Hf3Au2Al (Fd-3m): theory against experiment

Lattice constant a
- calculated, r2SCAN meta-GGA: 12.24 Å
- lab: 12.09 Å (Ti2Ni type, alloy almost single phase, X-ray powder diffraction)